| crystal | symmetry | method | calculated E_g [eV] |
|---|---|---|---|
| LiCd2InS4 | I-42m | DFT-HSE06 | 2.71 |